| formula | case | functional | remark | result |
|---|---|---|---|---|
| isolated neutral Rh–Os atom pair | lowest-lying state found, measured from the free-atom dissociation limit | scalar-relativistic LDA | not checked against measurements | interatomic potential at 0.4 Å 7694.4 eV; interatomic potential at 0.45 Å 5325.5 eV; interatomic potential at 0.5 Å 3766.7 eV; interatomic potential at 0.6 Å 2032.5 eV; interatomic potential at 0.7 Å 1161.5 eV; interatomic potential at 0.8 Å 673.0 eV |
| gaseous Zn(allyl)Cl | - | PBE0-D3(BJ) | - | total dipole moment 2.25 D; HOMO level -6.99 eV; calculated HOMO–LUMO gap 6.10 eV; zero-point energy (ZPE) 186.5 kJ mol⁻¹; S⦵(298 K) 356 J/(mol K); strongest infrared absorption peak, harmonic wavenumber 926 1/cm |